Computed values

Task: estimate the HSE result for interstitial Au in diamond-cubic Ge (Fd-3m).
Answer: r$_{min}$(Au–Ge), charge state q = +1 2.52 angstrom

Task: estimate the HSE result for Au on Si's site in zinc-blende GeSi (F-43m).
Answer: r$_{min}$(Au–Ge), charge state q = +1 2.45 angstrom, Δr(Au) from the lattice site, q = +1 0.15 angstrom, r$_{min}$(Au–Ge), charge state q = 0 2.43 angstrom, Δr(Au) from the lattice site, q = 0 0.12 angstrom, r$_{min}$(Au–Ge), charge state q = -1 2.42 angstrom and Δr(Au) from the lattice site, q = -1 0.07 angstrom